Calculations on a Zn atom (neighbours O at 1.90, 1.94, 2.03 and 2.04 Å; nearest metal In at 2.87 Å; 4.36 Å from the defect) at an O vacancy holding two H (charge +1; as two H on metals; the missing O was bonded to 2 In and 1 Ga; nearest metals Ga at 1.7 Å, In at 2.0 Å, In at 2.4 Å, Ga at 3.3 Å and Zn at 3.9 Å) in amorphous InGaZnO4 of low density (4.75 g/cm³) with r²SCAN (remark: a learned potential made the glass; the structure isn't a minimum in HSE06; the isotropic part lacks core polarization; this form is never the stable one in HSE06) yield a ⁶⁷Zn isotropic hyperfine parameter A$_{iso}$ of 11.8 MHz, a ⁶⁷Zn hyperfine principal value (smallest in magnitude) of 10.7 MHz, a ⁶⁷Zn hyperfine tensor eigenvalue of second-largest magnitude of 10.9 MHz and a ⁶⁷Zn HFC tensor principal value of greatest magnitude of 13.8 MHz.